DFT results

Task: estimate the GFN1-xTB (tight binding) result for tetragonal ordered Ge0.75Si0.25 (P-4m2) (-1.5% uniaxial deformation along [100]) (remark: doubtful: the gap is so narrow that the bands may be crossed or inverted).
Answer: calculated band gap E_g 0.08 eV

Q: What does r2SCAN give for Pd2Au3Ag (C2/m)?
A: The atomic volume is 16.6 Å^3/atom.

Q: What does PBE+D3(BJ) give for MoTaSTe3 (P3m1)?
A: The atomic volume is 23.0 Å^3/atom.

Task: estimate the r2SCAN result for cubic perovskite rubidium lead iodide.
Answer: effective mass of electrons 0.18 m_e